Within HSE06 on r2SCAN geometries, an O atom (neighbours Ga at 1.88 Å (which has 3 O), Zn at 2.00 Å (4 O), Zn at 2.07 Å (4 O), In at 2.29 Å (6 O); 2.72 Å from the defect) at an O vacancy (charge +1; the missing O was bonded to 1 In, 1 Ga and 2 Zn; nearest metals Ga at 1.9 Å, Zn at 2.3 Å, In at 2.4 Å, Zn at 2.4 Å and In at 3.6 Å) in amorphous InGaZnO4 (remark: a learned potential made the glass; it may ionize in a larger cell; this form is never the stable one in HSE06) is found to have a net s spin on the atom (in its PAW sphere) of 0.011 electrons and a net p spin on the atom (in its PAW sphere) of 0.057 electrons.